First-principles data

At the r2SCAN meta-GGA level, tetragonal Pd4Rh8Te5 in I4/m shows a bulk modulus of 167 GPa. At the r2SCAN meta-GGA level, tetragonal Hf5Te4 in I4/m shows a bulk modulus of 83 GPa.